Calculated properties

PBE run on L12 FeNi3 finished: DOS near EF (about ±0.2 eV) = 0.766 states/eV per atom, average vF = 3.165 10⁵ m/s, spin polarization P close to the Fermi level = -60.83 %, shear modulus (VRH average) = 96.51 GPa, Young's modulus E in the Hill approximation = 248.6 GPa, single-crystal elastic constant C11 = 275.2 GPa [lab value: C11 246 GPa (298 K)]